| crystal | symmetry | method | calculated direct gap E_g,dir [eV] | directional harmonic mean hole mass ⟨1/m_h*⟩⁻¹ [mₑ] |
|---|---|---|---|---|
| PbMg2O3 | Immm, #71 | HSE06 hybrid DFT | 2.715 | 0.453 |